1. PbSnGeSiO8 (Pmmm, No. 47): LAK (remark: doubtful: it includes the strain energy of another functional's geometry) ΔH_mix relative to Sn2GeSiO8 (Pmmm) and Pb2GeSiO8 (Pmmm) -7.775 meV/atom